Relaxed structures from a DFT study of a Ga vacancy near the interface of SiO2 on the polar faces of Al0.25Ga0.75N

They can include metastable forms and reference structures, such as a clean host or a free molecule. Learned potentials proposed many of the starting structures, and made any amorphous part.

A periodic cell (Al20Ga58H6N75O73Si33, charge -1, net moment 2 μB), relaxed in r2SCAN:
265
Lattice="11.4786 0 0 -0.4415 11.4701 0 0.8757 -0.6175 24.9292" pbc="T T T"
N 2.257 8.836 0.428
N 8.469 7.172 0.486
N 4.591 11.048 0.554
N 9.366 4.146 0.656
N 6.207 4.888 0.723
N 3.263 5.709 0.692
N 0.118 6.442 0.687
N 5.392 7.924 0.655
N 7.186 1.899 0.839
N 0.999 3.385 0.822
N 10.723 9.557 0.838
N 7.764 10.317 0.827
N 1.837 0.389 0.855
N 10.335 1.116 0.921
N 4.095 2.692 0.937
Ga 7.997 5.397 1.236
Ga 4.059 9.288 1.201
Ga 6.758 0.078 1.321
Ga 3.71 0.838 1.281
Ga 11.117 4.689 1.315
Ga 1.886 7.022 1.251
Ga 10.265 7.716 1.256
Ga 7.183 8.508 1.288
Al 1.012 10.045 1.305
Al 0.559 1.647 1.437
Ga 8.972 2.384 1.382
Ga 2.748 3.971 1.412
Al 4.984 6.169 1.358
Ga 5.873 3.163 1.482
Al 9.461 10.835 1.458
N 7.992 5.44 3.213
N 1.937 7.004 3.214
N 10.247 7.738 3.235
N 7.115 8.479 3.224
N 4.074 9.226 3.179
N 1.06 9.97 3.215
N 6.732 0.091 3.264
N 3.688 0.847 3.251
N 0.591 1.641 3.294
N 8.926 2.408 3.319
N 2.768 3.993 3.34
N 11.128 4.679 3.255
N 4.967 6.214 3.254
N 9.423 10.78 3.331
N 5.867 3.202 3.39
Ga 1.91 0.299 3.84
Ga 0.142 6.473 3.841
Ga 10.284 1.135 3.891
Ga 7.166 1.87 3.947
Ga 4.078 2.644 3.925
Ga 0.993 3.431 3.926
Ga 9.352 4.21 3.903
Al 6.275 4.972 3.903
Al 3.22 5.75 3.898
Ga 8.467 7.217 3.857
Al 5.377 7.987 3.853
Al 2.356 8.749 3.922
Ga 7.608 10.268 3.878
Ga 4.531 11.011 3.891
Ga 10.781 9.513 4.009
N 1.942 0.556 5.744
N 2.492 8.627 5.742
N 10.251 1.149 5.816
N 9.398 4.22 5.85
N 6.271 4.959 5.796
N 3.195 5.718 5.796
N 0.161 6.426 5.801
N 8.434 7.203 5.796
N 5.405 8.016 5.757
N 7.505 10.313 5.819
N 7.143 1.841 5.883
N 4.075 2.639 5.864
N 0.95 3.447 5.856
N 4.552 11.005 5.854
N 10.6 9.498 5.951
Ga 10.223 7.653 6.341
Ga 9.28 10.837 6.34
Ga 8.924 2.416 6.441
Ga 2.744 3.949 6.442
Al 11.144 4.701 6.43
Al 1.907 7.016 6.376
Al 4.08 9.234 6.407
Al 6.696 0.091 6.462
Ga 3.691 0.823 6.476
Ga 0.524 1.641 6.46
Ga 5.85 3.186 6.474
Ga 8.016 5.448 6.495
Ga 4.96 6.252 6.476
Ga 7.137 8.502 6.463
Ga 10.853 9.58 8.122
N 11.149 4.685 8.316
N 1.903 6.963 8.295
N 10.245 7.74 8.301
N 4.168 9.237 8.335
N 9.381 10.817 8.291
N 6.729 0.112 8.357
N 3.652 0.899 8.417
N 0.596 1.608 8.386
N 8.942 2.397 8.362
N 5.834 3.234 8.431
N 2.782 3.921 8.383
N 8.001 5.452 8.45
N 7.117 8.489 8.431
N 5.03 6.251 8.483
N 1.014 10.115 8.849
Al 4.092 2.687 8.941
Ga 0.098 6.494 8.896
Ga 2.381 8.754 8.861
Al 1.924 0.445 9.011
Ga 10.272 1.1 8.959
Ga 7.174 1.908 9.008
Ga 0.996 3.419 9.014
Ga 9.384 4.18 8.998
Ga 3.241 5.696 9.018
Ga 7.648 10.285 8.971
Ga 4.534 11.034 9.011
Al 6.289 4.959 9.122
Ga 8.503 7.261 9.055
Al 5.404 8.016 9.129
N 4.065 2.722 10.786
N 0.131 6.514 10.828
N 10.273 1.128 10.868
N 9.408 4.116 10.915
N 2.369 8.691 10.867
Ga 1.011 10.056 10.932
N 7.651 10.306 10.887
N 1.941 0.468 10.957
N 7.229 1.914 10.958
N 0.965 3.347 10.957
N 3.175 5.73 11.018
N 8.5 7.228 11.008
N 4.497 11.026 10.989
N 6.289 4.931 11.09
N 5.344 8.081 11.115
Al 1.855 6.981 11.192
N 10.706 9.558 11.315
Ga 3.738 0.974 11.444
Ga 6.742 0.116 11.505
Al 0.525 1.583 11.547
Al 8.986 2.382 11.536
Ga 11.174 4.699 11.488
Ga 5.799 3.081 11.585
Ga 2.726 3.898 11.649
Ga 10.277 7.713 11.647
Ga 9.355 10.869 11.557
Ga 8.128 5.404 11.654
Ga 7.2 8.55 11.655
Al 3.938 9.332 11.707
Ga 4.956 6.235 11.783
O 5.147 2.025 13.061
O 11.689 1.139 13.192
O 9.23 2.184 13.245
H 2.771 3.757 13.169
O 11.375 5.213 13.221
H 10.501 7.926 13.191
O 3.103 9.604 13.249
O 6.894 -0.151 13.272
O 8.688 5.283 13.376
O 7.617 8.912 13.416
O 4.997 6.108 13.619
O 9.088 11.104 13.666
Si 10.264 1.166 13.939
Si 7.54 10.405 14.003
Si 10.085 5.267 14.174
Si 5.273 2.232 14.674
Si 3.181 9.195 14.814
O 6.419 3.4 14.866
O 3.266 7.596 14.92
Si 4.21 6.295 15.014
O 3.785 2.596 15.209
O 10.227 4.037 15.214
O 3.118 5.11 15.241
O 10.098 6.587 15.159
O 4.569 9.846 15.275
O 10.583 1.489 15.493
O 5.7 0.952 15.55
O 7.095 10.505 15.558
O 1.211 3.186 15.685
Si 2.756 3.662 15.846
O 1.935 9.577 15.816
Si 11.114 2.959 16
O 7.831 5.536 15.961
Si 5.557 10.895 15.965
Si 7.197 4.021 16.149
O 5.18 6.464 16.346
Si 8.997 6.662 16.326
O 8.672 8.254 16.591
O 10.937 9.691 16.701
O 8.232 2.951 16.787
Si 1.015 9.422 17.152
O 6.044 4.196 17.281
O 3.021 3.746 17.422
Si 9.497 9.394 17.42
O 5.253 10.68 17.52
O 10.718 3.08 17.579
Si 5.685 5.713 17.717
O 9.558 6.172 17.768
O 8.59 10.71 17.76
O 1.104 7.965 17.922
Si 9.18 2.947 18.116
O 1.505 10.562 18.224
O 7.006 6.262 18.54
O 4.453 5.631 18.747
Si 3.184 4.617 18.752
O 9.054 1.58 18.947
O 1.895 5.573 18.942
O 9.932 8.896 18.907
Si 8.524 5.768 18.954
Si 5.526 -0.386 19.061
Si 8.561 0.057 19.108
O 8.683 4.155 19.094
O 4.556 0.916 19.183
Si 1.443 7.091 19.271
O 7.006 0.076 19.473
Si 1.762 -0.348 19.744
O 3.435 3.467 19.848
O 4.561 9.746 19.846
O 2.134 1.215 19.934
O 2.667 7.858 20.001
Si 3.614 1.885 20.103
Si 10.057 9.823 20.242
O 11.281 10.861 20.189
O 8.993 6.493 20.314
O 11.661 6.861 20.292
O 8.773 10.773 20.388
Si 3.341 9.136 20.733
O 2.247 10.325 20.799
Si 10.279 7.107 21.09
O 10.184 8.698 21.372
O 4.312 1.912 21.552
O 5.751 -0.263 22.092
O 3.649 8.669 22.264
Si 5.224 1.15 22.62
O 10.145 6.444 22.599
O 6.164 8.617 23.112
O 5.325 4.164 23.211
O 1.537 7.305 23.21
O 8.758 4.082 23.343
O 11.473 4.244 23.264
O 2.729 4.709 23.315
O 6.432 1.921 23.383
O 10.174 1.898 23.357
O 7.406 6.247 23.377
O 1.525 0.88 23.491
O 4.68 6.59 23.505
O 8.741 8.325 23.54
Si 2.664 8.384 23.544
Ga 5.997 10.346 23.514
O 8.18 -0.577 23.552
O 1.955 9.861 23.629
O 10.32 10.348 23.584
Ga 6.998 3.712 23.715
Ga 1.158 5.568 23.666
Si 8.96 6.742 23.675
O 4.103 0.635 23.75
Si 10.186 3.445 23.771
Si 4.183 5.066 23.823
Si 6.145 7.223 23.81
Ga 11.258 0.584 23.872
Si 2.681 -0.071 24.027
Si 8.854 9.853 23.985
H 8.018 1.257 24.743
H 1.906 2.756 24.726
H 11.546 9.032 24.746
H 5.064 2.13 24.855

A periodic cell (Al20Ga58H6N75O73Si33, charge +4, net moment 1 μB), relaxed in HSE06:
265
Lattice="11.4786 0 0 -0.4415 11.4701 0 0.8757 -0.6175 24.9292" pbc="T T T"
N 2.367 8.737 0.41
N 8.477 7.125 0.451
N 4.653 11.016 0.529
N 5.426 7.891 0.643
N 9.402 4.133 0.668
N 6.241 4.869 0.728
N 3.309 5.684 0.685
N 0.173 6.405 0.654
N 1.045 3.401 0.808
N 7.752 10.278 0.833
N 1.893 0.419 0.937
N 10.349 1.143 0.904
N 7.213 1.876 0.858
N 4.149 2.704 0.913
N 10.732 9.503 0.871
Al 1.093 9.994 0.997
Ga 3.843 0.854 1.143
Ga 10.262 7.598 1.113
Ga 8.02 5.372 1.217
Ga 1.936 6.977 1.226
Ga 4.126 9.258 1.173
Ga 6.789 0.054 1.316
Ga 11.15 4.68 1.297
Al 5.022 6.149 1.343
Ga 7.207 8.462 1.256
Al 9.442 10.873 1.313
Al 0.548 1.697 1.36
Ga 8.988 2.39 1.379
Ga 2.799 3.965 1.391
Ga 5.919 3.163 1.482
N 1.146 9.908 3.041
Ga 1.976 0.289 3.205
N 3.767 0.84 3.226
N 8.038 5.43 3.227
N 1.974 6.972 3.211
N 10.272 7.656 3.156
N 7.17 8.459 3.23
N 4.133 9.211 3.173
Ga 10.804 9.454 3.249
N 6.787 0.067 3.285
N 0.628 1.625 3.282
N 8.976 2.385 3.34
N 2.812 3.972 3.338
N 11.175 4.663 3.263
N 5.008 6.204 3.257
N 9.461 10.775 3.264
N 5.909 3.187 3.403
Ga 0.19 6.456 3.818
Al 5.428 7.97 3.848
Ga 10.329 1.108 3.858
Ga 7.205 1.853 3.937
Ga 4.12 2.639 3.897
Ga 1.046 3.425 3.896
Ga 9.393 4.2 3.891
Al 6.315 4.966 3.89
Al 3.269 5.732 3.888
Ga 8.505 7.201 3.853
Al 2.425 8.709 3.853
Ga 7.662 10.24 3.854
Ga 4.58 10.984 3.86
N 2.499 8.652 5.711
N 10.305 1.132 5.824
N 0.996 3.453 5.846
N 6.318 4.978 5.794
N 3.232 5.721 5.795
N 0.19 6.471 5.814
N 8.533 7.264 5.823
N 5.448 8.029 5.767
N 7.629 10.302 5.84
N 7.171 1.829 5.888
N 4.088 2.631 5.854
N 9.444 4.234 5.855
N 4.596 10.996 5.85
N 11.19 9.718 6.017
N 0.704 10.208 6.066
Al 11.185 4.724 6.44
Al 1.965 7.015 6.391
Al 4.108 9.221 6.428
Al 6.762 0.072 6.477
Ga 8.909 2.465 6.451
Ga 5.905 3.218 6.481
Ga 2.789 3.969 6.473
Ga 8.047 5.457 6.513
Ga 4.997 6.259 6.494
Ga 7.165 8.497 6.516
Ga 4.027 0.915 6.6
Ga 0.347 1.889 6.625
Ga 10.243 7.468 6.565
Ga 9.192 11.012 6.583
N 11.188 4.682 8.318
N 1.929 6.97 8.293
N 6.753 0.108 8.368
N 3.671 0.897 8.435
N 0.65 1.585 8.428
N 8.985 2.382 8.36
N 5.864 3.233 8.424
N 2.806 3.928 8.393
N 10.282 7.79 8.417
N 4.179 9.241 8.353
N 9.433 10.776 8.411
N 8.037 5.453 8.455
N 5.058 6.253 8.484
N 7.138 8.489 8.465
N 1.061 10.123 8.747
Ga 2.408 8.734 8.927
Ga 7.2 1.915 9.046
Al 4.122 2.72 8.984
Ga 9.417 4.178 9.033
Ga 3.273 5.71 9.05
Ga 0.158 6.473 8.979
Ga 10.285 1.115 9.066
Ga 1.047 3.446 9.095
Al 6.314 4.965 9.15
Ga 8.49 7.24 9.148
Ga 7.625 10.275 9.065
Ga 4.567 11.014 9.087
Al 1.982 0.441 9.159
Al 5.414 8.009 9.166
Ga 10.736 9.539 9.186
N 4.087 2.746 10.793
N 10.301 1.125 10.923
N 9.431 4.113 10.924
N 0.154 6.507 10.877
N 2.356 8.697 10.866
N 7.702 10.308 10.948
N 7.251 1.93 10.979
N 0.981 3.326 11.002
N 3.191 5.739 11.015
N 4.527 11.043 11.036
N 2.014 0.44 11.066
N 6.312 4.946 11.095
N 8.533 7.258 11.062
N 5.338 8.093 11.142
N 10.819 9.602 11.144
Al 1.87 6.968 11.258
Ga 6.795 0.128 11.554
Ga 3.839 1.045 11.623
Al 0.547 1.562 11.629
Al 9.015 2.39 11.591
Ga 5.82 3.105 11.607
Ga 11.18 4.69 11.56
Ga 2.749 3.915 11.679
Ga 8.152 5.416 11.685
Ga 7.205 8.553 11.717
Al 3.937 9.349 11.687
Ga 1.198 10.08 11.659
Ga 9.422 10.851 11.676
Ga 4.965 6.23 11.824
Ga 10.323 7.741 11.795
O 5.031 1.974 13.031
O 2.631 9.777 13.106
O 11.691 0.921 13.207
H 2.789 3.78 13.194
O 6.932 -0.056 13.309
O 9.315 2.136 13.264
O 11.388 5.189 13.27
H 10.545 7.864 13.308
O 8.714 5.241 13.368
O 7.52 8.93 13.467
O 4.947 6.035 13.627
O 9.063 11.048 13.731
Si 10.286 1.093 14.006
Si 7.467 10.412 14.078
Si 10.085 5.247 14.218
O 3.233 7.704 14.548
Si 5.168 2.287 14.665
O 6.354 3.414 14.748
Si 2.972 9.283 14.696
O 4.368 10.045 14.884
Si 4.091 6.369 14.963
O 3.695 2.739 15.133
O 10.165 3.994 15.213
O 2.955 5.238 15.237
O 10.072 6.564 15.178
O 5.57 1.016 15.547
O 10.613 1.463 15.528
O 6.874 10.48 15.582
O 1.135 3.234 15.715
Si 2.661 3.763 15.848
O 1.877 9.55 15.839
O 7.724 5.61 15.855
Si 5.321 10.921 15.861
Si 7.088 4.101 16.048
Si 11.052 2.962 16.051
O 4.983 6.621 16.323
Si 8.913 6.679 16.289
O 8.624 8.278 16.519
O 10.914 9.648 16.647
O 8.101 3.047 16.728
O 5.873 4.309 17.098
Si 0.951 9.39 17.184
O 4.797 10.594 17.338
O 2.963 3.798 17.408
Si 9.466 9.396 17.353
O 10.576 3.081 17.598
Si 5.543 5.796 17.647
O 8.617 10.753 17.619
O 9.42 6.174 17.738
O 1.079 7.929 17.912
Si 9.014 2.986 18.079
O 1.4 10.524 18.274
O 6.877 6.302 18.463
O 4.359 5.658 18.726
Si 3.115 4.62 18.767
Si 5.338 -0.44 18.892
Si 8.447 0.044 18.935
O 8.815 1.601 18.86
Si 8.374 5.787 18.913
O 9.874 8.923 18.854
O 1.807 5.54 19.011
O 6.876 -0.108 19.126
O 8.515 4.178 19.074
O 4.487 0.919 19.157
Si 1.36 7.067 19.277
Si 1.648 -0.361 19.783
O 3.389 3.447 19.836
O 4.403 9.751 19.779
O 2.072 1.187 19.973
Si 3.55 1.867 20.09
O 2.561 7.823 20.057
Si 9.92 9.855 20.183
O 11.163 10.878 20.24
O 8.853 6.513 20.275
O 11.542 6.912 20.258
O 8.63 10.803 20.257
Si 3.229 9.136 20.696
O 2.11 10.292 20.858
Si 10.145 7.143 21.012
O 9.985 8.73 21.333
O 4.246 1.876 21.563
O 5.81 -0.226 22.043
O 3.643 8.739 22.241
O 10.098 6.441 22.525
Si 5.233 1.157 22.576
O 6.149 8.603 23.122
O 5.381 4.217 23.18
O 1.607 7.263 23.225
O 11.494 4.227 23.271
O 2.767 4.631 23.336
O 6.399 1.939 23.398
O 10.169 1.889 23.367
O 8.794 4.12 23.391
O 7.372 6.204 23.355
Ga 6.063 10.347 23.413
O 1.543 0.8 23.549
O 4.636 6.612 23.505
Si 2.79 8.277 23.525
O 7.805 10.873 23.529
Ga 1.212 5.522 23.595
Si 8.936 6.668 23.616
O 8.707 8.263 23.586
Ga 7.026 3.718 23.675
O 4.159 0.554 23.771
Ga 11.247 0.562 23.816
Si 10.211 3.438 23.767
Si 4.211 5.054 23.801
Si 6.139 7.2 23.785
O 10.366 10.274 23.769
O 2.034 9.759 23.905
Si 8.851 9.785 23.984
Si 2.732 -0.103 24.053
H 1.959 2.807 24.713
H 8.048 1.242 24.762
H 5.168 2.174 24.833
H 11.475 9.007 24.782

A periodic cell (Al20Ga58H6N75O73Si33, charge +4, net moment 1 μB), relaxed in HSE06:
265
Lattice="11.4786 0 0 -0.4415 11.4701 0 0.8757 -0.6175 24.9292" pbc="T T T"
N 2.364 8.736 0.409
N 8.477 7.123 0.455
N 4.654 11.013 0.525
N 5.425 7.891 0.642
N 9.4 4.13 0.669
N 6.24 4.869 0.728
N 3.307 5.684 0.685
N 0.169 6.407 0.656
N 1.042 3.404 0.803
N 7.756 10.278 0.836
N 1.891 0.417 0.94
N 10.341 1.136 0.903
N 7.209 1.875 0.857
N 4.147 2.707 0.908
N 10.727 9.504 0.865
Al 1.085 9.989 0.994
Ga 3.849 0.856 1.136
Ga 10.261 7.604 1.117
Ga 8.018 5.37 1.218
Ga 1.934 6.976 1.227
Ga 4.123 9.257 1.173
Ga 6.789 0.052 1.314
Al 0.54 1.7 1.349
Ga 11.147 4.681 1.297
Al 5.02 6.149 1.343
Ga 7.206 8.461 1.255
Al 9.443 10.867 1.326
Ga 8.984 2.387 1.379
Ga 2.795 3.964 1.391
Ga 5.915 3.163 1.482
N 1.146 9.908 3.041
Ga 1.977 0.298 3.17
N 3.77 0.841 3.214
N 8.037 5.429 3.228
N 1.971 6.97 3.212
N 10.273 7.66 3.165
N 7.168 8.458 3.231
N 4.13 9.209 3.172
N 6.784 0.066 3.284
N 0.623 1.628 3.268
N 8.974 2.383 3.34
N 2.81 3.971 3.337
N 11.173 4.661 3.264
N 5.005 6.203 3.257
Ga 10.812 9.455 3.28
N 9.463 10.77 3.28
N 5.907 3.186 3.403
Ga 0.188 6.452 3.817
Al 5.425 7.968 3.846
Ga 10.33 1.11 3.859
Ga 7.202 1.852 3.938
Ga 4.118 2.637 3.9
Ga 1.045 3.421 3.896
Ga 9.391 4.197 3.89
Al 6.313 4.964 3.89
Al 3.266 5.73 3.889
Ga 8.503 7.2 3.851
Al 2.422 8.706 3.852
Ga 7.656 10.239 3.854
Ga 4.576 10.984 3.86
N 2.5 8.651 5.71
N 10.304 1.13 5.825
N 0.995 3.442 5.846
N 6.313 4.973 5.795
N 3.226 5.721 5.796
N 0.186 6.463 5.814
N 8.528 7.263 5.822
N 5.447 8.025 5.766
N 7.615 10.301 5.839
N 7.169 1.828 5.888
N 4.087 2.628 5.855
N 9.443 4.232 5.855
N 4.585 10.995 5.85
N 1.786 -0.074 6.034
N 0.877 10.392 6.017
Al 11.189 4.706 6.441
Al 1.959 7.021 6.392
Al 4.114 9.216 6.427
Al 6.74 0.078 6.477
Ga 8.907 2.465 6.451
Ga 5.893 3.21 6.481
Ga 2.788 3.966 6.472
Ga 8.038 5.446 6.514
Ga 4.993 6.256 6.494
Ga 7.16 8.496 6.518
Ga 3.971 0.902 6.586
Ga 0.375 1.857 6.62
Ga 10.231 7.421 6.577
Ga 9.155 11.041 6.588
N 11.188 4.684 8.319
N 1.93 6.972 8.294
N 6.755 0.108 8.367
N 3.672 0.9 8.442
N 0.65 1.595 8.443
N 8.984 2.382 8.36
N 5.865 3.234 8.425
N 2.806 3.928 8.394
N 10.286 7.792 8.409
N 4.18 9.243 8.352
N 9.441 10.778 8.398
N 8.038 5.454 8.454
N 5.058 6.254 8.484
N 7.138 8.489 8.464
N 1.068 10.129 8.748
Ga 2.41 8.736 8.928
Ga 7.199 1.917 9.045
Al 4.123 2.717 8.984
Ga 9.418 4.178 9.034
Ga 3.273 5.709 9.05
Ga 0.164 6.472 8.979
Ga 10.294 1.124 9.066
Ga 1.046 3.446 9.098
Al 6.313 4.964 9.15
Ga 8.487 7.241 9.148
Ga 7.625 10.275 9.062
Ga 4.564 11.022 9.085
Al 1.984 0.451 9.174
Al 5.413 8.011 9.167
Ga 10.746 9.543 9.169
N 4.088 2.749 10.795
N 10.301 1.126 10.924
N 9.432 4.114 10.925
N 0.155 6.51 10.876
N 2.358 8.699 10.866
N 7.705 10.31 10.944
N 7.252 1.931 10.979
N 0.983 3.33 11.007
N 3.193 5.741 11.016
N 4.528 11.044 11.036
N 2.016 0.443 11.077
N 6.314 4.949 11.095
N 8.536 7.259 11.059
N 5.34 8.095 11.141
N 10.822 9.604 11.132
Al 1.872 6.971 11.259
Ga 6.797 0.129 11.552
Ga 3.842 1.048 11.626
Al 0.548 1.566 11.633
Al 9.015 2.39 11.591
Ga 5.821 3.107 11.607
Ga 11.181 4.693 11.562
Ga 2.751 3.918 11.682
Ga 8.154 5.417 11.685
Ga 7.207 8.554 11.715
Al 3.939 9.351 11.688
Ga 1.2 10.081 11.659
Ga 9.425 10.851 11.671
Ga 4.967 6.232 11.825
Ga 10.325 7.745 11.789
O 5.035 1.976 13.033
O 2.632 9.775 13.107
O 11.69 0.924 13.209
H 2.795 3.788 13.198
O 6.932 -0.059 13.306
O 9.313 2.137 13.265
O 11.391 5.2 13.269
H 10.546 7.874 13.302
O 8.718 5.249 13.368
O 7.524 8.929 13.464
O 4.951 6.039 13.628
O 9.065 11.048 13.729
Si 10.284 1.095 14.007
Si 7.469 10.411 14.076
Si 10.089 5.254 14.218
O 3.238 7.706 14.555
Si 5.173 2.289 14.668
O 6.359 3.417 14.749
Si 2.973 9.285 14.699
O 4.367 10.051 14.887
Si 4.096 6.37 14.965
O 3.701 2.739 15.138
O 10.17 3.998 15.209
O 2.96 5.238 15.238
O 10.075 6.569 15.181
O 5.579 1.019 15.549
O 10.612 1.466 15.528
O 6.878 10.478 15.579
O 1.14 3.234 15.711
Si 2.665 3.763 15.849
O 1.877 9.551 15.841
O 7.729 5.61 15.857
Si 5.326 10.923 15.862
Si 11.056 2.965 16.049
Si 7.093 4.102 16.05
O 4.989 6.621 16.325
Si 8.916 6.682 16.291
O 8.624 8.279 16.521
O 8.107 3.047 16.728
O 10.914 9.651 16.65
O 5.879 4.309 17.101
Si 0.951 9.392 17.185
O 4.806 10.596 17.341
O 2.962 3.8 17.41
Si 9.466 9.398 17.355
O 10.583 3.086 17.596
Si 5.547 5.795 17.649
O 8.614 10.753 17.622
O 9.424 6.176 17.741
O 1.079 7.931 17.915
Si 9.021 2.988 18.079
O 1.4 10.526 18.276
O 6.881 6.302 18.466
O 4.362 5.657 18.727
Si 3.116 4.622 18.769
Si 5.341 -0.436 18.894
Si 8.449 0.048 18.938
O 8.827 1.602 18.861
Si 8.378 5.787 18.914
O 9.874 8.925 18.857
O 1.81 5.544 19.015
O 6.878 -0.093 19.131
O 8.521 4.178 19.074
O 4.485 0.92 19.157
Si 1.362 7.07 19.279
Si 1.649 -0.359 19.785
O 3.389 3.448 19.838
O 4.408 9.755 19.781
O 2.071 1.189 19.975
Si 3.549 1.868 20.09
O 2.564 7.828 20.056
Si 9.92 9.856 20.186
O 11.165 10.876 20.245
O 8.857 6.511 20.278
O 11.545 6.916 20.262
O 8.631 10.805 20.26
Si 3.232 9.14 20.697
O 2.115 10.296 20.86
Si 10.147 7.143 21.015
O 9.982 8.729 21.335
O 4.245 1.875 21.564
O 5.81 -0.227 22.044
O 3.643 8.741 22.243
O 10.1 6.442 22.529
Si 5.233 1.156 22.576
O 6.151 8.6 23.116
O 5.378 4.215 23.181
O 1.606 7.263 23.223
O 11.493 4.226 23.273
O 2.764 4.632 23.337
O 6.399 1.939 23.396
O 10.168 1.889 23.367
O 8.794 4.12 23.392
O 7.372 6.201 23.356
Ga 6.064 10.343 23.412
O 4.636 6.611 23.505
Si 2.79 8.276 23.525
O 7.805 10.871 23.535
O 1.54 0.801 23.561
Ga 1.209 5.524 23.597
Si 8.936 6.665 23.619
O 8.704 8.26 23.592
Ga 7.025 3.719 23.675
O 4.158 0.551 23.771
Ga 11.241 0.557 23.814
Si 10.21 3.437 23.768
Si 4.209 5.054 23.802
Si 6.139 7.199 23.784
O 10.365 10.271 23.751
O 2.032 9.758 23.905
Si 8.854 9.784 23.985
Si 2.731 -0.105 24.055
H 1.957 2.816 24.708
H 8.045 1.242 24.762
H 5.166 2.182 24.828
H 11.466 9.008 24.777
